DFT results

Compound, Symmetry, System, Method, Remark, Result
BiSrSi2, P4/mmm, at 0.5 GPa, r2SCAN meta-GGA, -, volume 24.3 Å³ per atom
ordered InP0.5As0.5, P-4m2, at 2 GPa, GFN1-xTB (tight binding), without LO-TO splitting, top optical phonon 345 cm⁻¹
Sn2Sb2O7, P21/c, -, MACE-MPA-0 (machine-learned potential), -, lowest optical phonon at the zone centre (negative if imaginary) -40.69 cm⁻¹
TiReS2Se2, P3m1, -, r2SCAN+rVV10, -, net moment 0.15 μB per atom
TiSSe, -, "free-standing 2D crystal, on the lattice of SnSSe", HSEsol, -, computed band gap 1.06 eV
Li3Au, Pm-3m, -, PET-OMAD-S (machine-learned potential), -, shear modulus (Hill average) 13.58 GPa; Young's modulus (Hill average) 35.58 GPa; elastic constant C11 41.56 GPa; elastic constant C12 26.04 GPa; elastic constant C44 19.74 GPa
PbGeSi4, P3m1, -, rSCAN, doubtful: it includes the strain energy of another functional's geometry, energy of formation 0.21 eV per atom
YLaO3, P3m1, -0.5% biaxial strain in the (10-10) plane, SevenNet-l3i5+D3(BJ) (machine-learned potential), -, lowest optical phonon at the zone centre (negative if imaginary) 113.5 cm⁻¹